First-principles data

Cu₂STe₂Zr (C2/m, No. 12) / DFT-PBEsol (remark: doubtful: the gap is so narrow that the bands may be inverted) / hole effective mass (harmonic mean over directions): 0.297 mₑ
C₃O₂Ti₆ (C2/m, No. 12) / MACE-MPA-0 (machine-learned potential) / atomic volume: 11 Å3/atom
antifluorite Li₂S (110) surface, film thickness 12.0 Å / WC / conduction band minimum below the vacuum level: 1.9 eV
calcium yttrium silver sulfide (CaYAgS₃) (P2₁/m, No. 11), (010)-oriented surface, film thickness 7.8 Å / r2SCAN+SOC / conduction band minimum below the vacuum level: 3.2 eV
yttrium ruthenium phosphide (YRu₄P₂) (P4₂/mnm, No. 136), osmium at the ruthenium position, sublattice concentration 1/16 / PBEsol+DMFT / largest persistent d-electron local moment in the paramagnet: 0.137 μB / maximum instantaneous local moment of a d shell: 1.520 μB
SnSb2Te4 (R-3m), Ag substituting for Sb, 1 in 8 / PET-OMAD-S (machine-learned potential) (remark: doubtful: it includes the strain energy of another functional's geometry) / ΔE_sub: 0.3 eV
LaSSeY (11-20) surface (R3m, No. 160), film thickness 16.1 Å / DFT-r2SCAN / calculated band gap Eg: 0.0 eV
copper tantalum oxide (CuTa₂O₆) (Imm2, No. 44), gold at the copper position, sublattice concentration 1/4 / N12 / net magnetic moment of the simulation cell (spin only): 2 μB / highest spin magnetic moment among all atomic sites: 0.503 μB
La-Y-Pd compound LaYPd₂ (P4/mmm, No. 123), nickel at the palladium position, sublattice concentration 1/16 / DFT-PBEsol / N(E) within ~0.4 eV of EF: 0.795 states/eV per atom
Sc-Pd-Sn compound ScPd₆Sn₂ (P-62m, No. 189), neutral scandium on the palladium site (13-fold site), 27 atoms per supercell, pure elements as reference / DFT-r2SCAN / E_form: -0.3 eV
GeO₄Sr₂ (Ama2, No. 40) / DFT-HSE06 / cell length a: 7.921 angstrom / b-axis lattice constant: 9.398 angstrom / length of lattice vector c: 5.865 angstrom
HfNiGe2 (Pmn21), (100) surface, 3.9 Å film / DFT-PBEsol / N(E) within ~0.2 eV of EF: 0.418 states/eV per atom
Sc-Pt-Al compound ScPt₆Al (P4/mmm, No. 123), neutral boron interstitial, cell size N_atoms = 32 / optB88-vdW / N(E) within ~0.4 eV of EF: 0.482 states/eV per atom
N₃O₃Y₈ (C222, No. 21) / DFT-PBEsol (remark: doubtful: it relaxed to a cell whose proportions differ from the given one's by over 8%) / N(E) within ~0.4 eV of EF: 0.509 states/eV per atom / energy of mixing ΔE_mix (reference states: Y₄N₃ and Y₄O₃, both in space group I4/mmm): -22.58 meV atom⁻¹
Zr2PtPdAlGa (Amm2) / SG4 / calculated band gap Eg: 0.0 eV
Hf-Au-Al compound HfAuAl (P-6m2, No. 187), (11-20)-oriented surface, film thickness 8.8 Å / LDA+SOC / N(E) within ~0.2 eV of EF: 0.846 states/eV per atom
potassium tantalum niobium oxide (K₃TaNb₂O₉) (Pm, No. 6), neutral oxygen vacancy (site 7 of 9), cell size N_atoms = 30 / DFT-r2SCAN (remark: doubtful: the moment doesn't fit the electron count, so bands are partly filled on this k-mesh) / net magnetic moment of the simulation cell (spin only): 1.403 μB / highest spin magnetic moment among all atomic sites: 0.235 μB
gamma-AlTi (P4/mmm, No. 123), lead at the titanium position, sublattice concentration 1/16 / mTASK / N(E) within ~0.4 eV of EF: 0.665 states/eV per atom
RhNi4 (I4/mmm) / PET-OMat-S (machine-learned potential) / atomic volume: 12 Å3/atom
cadmium zinc oxide (Cd₂Zn₃O₅) (R-3m, No. 166), indium at the cadmium position, sublattice concentration 1/8 / DFT-PBEsol / ΔE_sub: -0.4 eV
In3AlAs2Sb2 (Pmm2), Si substituting for As (next to 4 In), 1 in 8 / DFT-HSE06 / calculated largest Eg near the Fermi energy: 0.431 eV / calculated HOMO-LUMO gap: 0.000 eV
Cl₂Cs₂I₂Sn (100) surface (I4/mmm, No. 139), film thickness 11.1 Å / PBEsol+D3 (remark: doubtful: it includes the strain energy of another functional's geometry) / E_surf: 0.3 J/m²
Au-Cu-Sn compound AuCuSn₂ (P1, No. 1), neutral copper self-interstitial, cell size N_atoms = 24 / DFT-r2SCAN / N(E) within ~0.4 eV of EF: 0.351 states/eV per atom
Mg2C (Fm-3m), (111) surface, 9.4 Å film / DFT-HSE06 / ionization potential: 3.2 eV